{"formula": "oxidative addition reaction RhCl(CO) + PH3 → RhH(PH2)Cl(CO) in the gas phase", "xc": "PBE0-D3(BJ)//ωB97X-D3(BJ)", "remark": "the same calculation in ωB97M-V missed its lab check on activation energies", "ΔH‡ (298 K, triplet path, vs. separated reactants) [kJ/mol]": -14.1}